DFT results

hexagonal MoTe2 (2H, P63/mmc) with 6.25% I occupancy of the Te site (1.6×10²¹ I atoms/cm³), bulk van der Waals crystal, ordered neutral dopants, lattice fixed at undoped-host r2SCAN+rVV10 values, 3m site, without spin-orbit coupling by HSE06 on r2SCAN+rVV10 geometries (remark: not checked against measurements; another form is close in energy, and other methods may prefer it; its carriers are neither clearly free nor bound) -> undoped-host energy of the K conduction-band valley measured from the conduction band minimum 0.175 eV, depth of the K valence valley below the VBM, undoped host 0.054 eV, change upon doping in how far the K valence valley lies below the VBM -0.179 eV